DFT results

crystal & symmetry & functional & bulk elastic modulus [GPa] \\
\hline
orthorhombic TiMoN & #74 & SevenNet-l3i5 (machine-learned potential) & 228 \\
In4B2P3As3 & Cm & PET-MAD-S 1.6 (machine-learned potential) & 77 \\